Q: What does DFT-r2SCAN give for a (0001)-oriented surface of Ga2Mg3Te4O18 (R32) (remark: may be polar)?
A: The surface energy σ is 1.09 J m-2.

Task: estimate the DFT-r2SCAN result for a (011)-oriented surface of ordered NiGe0.5Si0.5 (P21/m) (NSP calculation).
Answer: surface energy σ 1.47 J m-2

Task: estimate the r2SCAN+rVV10 result for a (100)-oriented surface of CNS2F5 (P-1).
Answer: surface energy σ 0.12 J m-2

Task: estimate the DFT-r2SCAN result for a (-111)-oriented surface of Ta4Ru4La3Sr5O24 (P1).
Answer: surface energy σ 1.31 J m-2

Task: estimate the DFT-PBEsol result for the (001) surface of YZrNi2 (Amm2) (no spin).
Answer: surface energy σ 1.31 J m-2

Q: What does DFT-r2SCAN give for a (211)-oriented surface of SnGa3Ag4Sc8 (Pm-3m)?
A: The surface energy σ is 1.37 J m-2.

Task: estimate the DFT-r2SCAN result for a (02-21)-oriented surface of NbCuO3 (R3c).
Answer: surface energy σ 0.81 J m-2

Task: estimate the r2SCAN+rVV10 result for a (100)-oriented surface of ordered Ge0.5Si0.5 (Pnma).
Answer: surface energy σ 1.23 J m-2

Task: estimate the DFT-r2SCAN result for a (001)-oriented surface of Ba3GeI2 (C2/m).
Answer: surface energy σ 0.28 J m-2

Q: What does DFT-r2SCAN give for a (01-13)-oriented surface of Pa3Y2TlO12 (P-3m1) (remark: may be polar)?
A: The surface energy σ is 1.10 J m-2.

Q: What does DFT-r2SCAN give for a (111)-oriented surface of InSi23 (Pm-3n)?
A: The surface energy σ is 1.08 J m-2.

Q: What does DFT-r2SCAN give for a (0001)-oriented surface of Cu2Ni3Sc (P63mc) (NSP calculation)?
A: The surface energy σ is 1.88 J m-2.

Task: estimate the DFT-r2SCAN result for a (100)-oriented surface of ordered Sn0.1Si0.9 (I-4) (remark: may be polar).
Answer: surface energy σ 1.47 J m-2

Task: estimate the r2SCAN+rVV10 result for a (001)-oriented surface of RbScOCN2 (P4/nmm).
Answer: surface energy σ 0.26 J m-2

Task: estimate the DFT-r2SCAN result for the (10-13) surface of NaIrS2 (P-3m1).
Answer: surface energy σ 0.80 J m-2

Q: What does DFT-r2SCAN give for a (10-10)-oriented surface of MAX-phase niobium germanium carbide?
A: The surface energy σ is 1.91 J m-2.

Task: estimate the DFT-r2SCAN result for a (111)-oriented surface of TiSi15C16 (I-43m) (remark: may be polar).
Answer: surface energy σ 3.70 J m-2

Q: What does DFT-r2SCAN give for a (001)-oriented surface of CuTi3Si3 (Cmcm)?
A: The surface energy σ is 1.96 J m-2.

Task: estimate the DFT-r2SCAN result for a (130)-oriented surface of Be2SiS2Cl4 (Ibam).
Answer: surface energy σ 0.03 J m-2

Task: estimate the r2SCAN+rVV10 result for a (010)-oriented surface of MgLi5SbSe2 (Imm2).
Answer: surface energy σ 0.45 J m-2

Task: estimate the DFT-r2SCAN result for a (0001)-oriented surface of Cd8Ag6Pt3Ba2 (R-3m).
Answer: surface energy σ 0.79 J m-2

Task: estimate the DFT-r2SCAN result for a (001)-oriented surface of ordered W0.5Mo0.5GaB (Pmmn).
Answer: surface energy σ 1.55 J m-2

Q: What does r2SCAN+rVV10 give for a (210)-oriented surface of Al2MgGeAs4 (Pmn21)?
A: The surface energy σ is 0.78 J m-2.

Q: What does DFT-r2SCAN give for a (100)-oriented surface of Ir3Si4 (Pnma)?
A: The surface energy σ is 1.66 J m-2.